With r2SCAN on HSE06 geometries, we obtain for a tungsten dopant on a hafnium site adjacent to a vacancy on the oxygen sublattice in baddeleyite-type HfO2 (charge +1, spin 1/2, on the O site with 4 Hf at a mean 2.20 Å, about C1 symmetry) a net unpaired spin on all hafnium atoms combined of -0.01 electrons, a net unpaired spin on all oxygen atoms combined of 0.20 electrons and a net unpaired spin on all tungsten atoms combined of 0.81 electrons. With HSE, we obtain for N on O's site next to W on Hf's site in HfZrO4 (Pc) (polar orthorhombic phase, Hf and Zr in alternate (001) planes, charge 0, spin 1/2, on the O site with 2 Hf and 1 Zr at a mean 2.11 Å, about C1 symmetry) a net unpaired spin on all hafnium atoms combined of 0.01 electrons, a net unpaired spin on all nitrogen atoms combined of -0.04 electrons, a net unpaired spin on all oxygen atoms combined of 0.20 electrons, a net unpaired spin on all tungsten atoms combined of 0.80 electrons and a net unpaired spin on all zirconium atoms combined of 0.03 electrons. With DD-PBE0 on HSE06 geometries, we obtain for a nickel dopant on a hafnium site in HfSiO4 (#141) (charge -1, spin 3/2, about Cs symmetry) a net unpaired spin on all hafnium atoms combined of 0.00 electrons, a net unpaired spin on all nickel atoms combined of 2.21 electrons, a net unpaired spin on all oxygen atoms combined of 0.77 electrons and a net unpaired spin on all silicon atoms combined of 0.02 electrons.